Simulation summary

1. YbWF6 (space group Fm-3m): PBEsol Hill shear modulus 25.92 GPa, E_VRH 69.46 GPa, elastic stiffness constant C11 197.8 GPa, elastic stiffness constant C12 9.38 GPa, elastic stiffness constant C44 6.45 GPa, Poisson's ratio (Hill) 0.340
2. RhTeS2 (space group C2/m): PET-OMat-S (machine-learned potential) Hill shear modulus 17.61 GPa, E_VRH 49.43 GPa, Poisson's ratio (Hill) 0.404, isotropic aggregate V_P 4.370 km s⁻¹, polycrystalline transverse sound velocity 1.757 km s⁻¹, Debye temperature (elastic) 213.2 K
3. Hf2GaN (space group P63/mmc): PET-OMAD-S (machine-learned potential) Hill shear modulus 86.87 GPa, E_VRH 218.8 GPa, elastic stiffness constant C11 256.7 GPa, elastic stiffness constant C12 89.49 GPa, elastic stiffness constant C13 109.3 GPa, elastic stiffness constant C33 234.1 GPa
4. SrH2SnO2BrCl (space group Cm): PBEsol Hill shear modulus 13.51 GPa, E_VRH 34.90 GPa, Poisson's ratio (Hill) 0.291, isotropic aggregate V_P 3.309 km s⁻¹, polycrystalline transverse sound velocity 1.795 km s⁻¹
5. Na2InSbI3Br3 (space group P1): MACE-MPA-0 (machine-learned potential) Hill shear modulus 4.34 GPa, E_VRH 11.57 GPa, Γ-point frequency of the computational cell's topmost phonon branch 152.2 1/cm, energy of mixing ΔE_mix (reference states: Na2InSbI6 and Na2InSbBr6, both in space group R3) 6.791 meV atom⁻¹, Poisson's ratio (Hill) 0.331, isotropic aggregate V_P 2.131 km s⁻¹
6. pyrite-type ruthenium diselenide: r2SCAN Hill shear modulus 103.2 GPa, E_VRH 251.8 GPa, elastic stiffness constant C11 335.2 GPa, elastic stiffness constant C12 56.97 GPa, elastic stiffness constant C44 84.42 GPa, Poisson's ratio (Hill) 0.220
7. CaNbSbO6 (space group Cm): PBEsol Hill shear modulus 47.13 GPa, E_VRH 120.8 GPa, Γ-point frequency of the computational cell's topmost phonon branch 836.9 1/cm, energy of mixing ΔE_mix (reference states: CaNb2O6 and CaSb2O6, both in space group C2/m) 20.29 meV atom⁻¹, Poisson's ratio (Hill) 0.282, isotropic aggregate V_P 5.750 km s⁻¹
8. osmium diantimonide (space group Pnnm): r2SCAN Hill shear modulus 99.13 GPa, E_VRH 240.9 GPa, Poisson's ratio (Hill) 0.215, isotropic aggregate V_P 4.965 km s⁻¹, polycrystalline transverse sound velocity 2.991 km s⁻¹